Computed values

We ran DFT (PBEsol) on Al₃B₃As₄Sb₂ (space group No. 156) and found that its C33 is 189.9 GPa, its C44 is 35.50 GPa, its Poisson's ratio νH in the Hill approximation is 0.281 and its Vickers hardness HV from an empirical formula is 6.256 GPa.
We ran DFT (PBEsol) on In5BN3P3 (space group P3m1) and found that its C33 is 217.5 GPa, its C44 is 30.01 GPa and its Poisson's ratio νH in the Hill approximation is 0.333.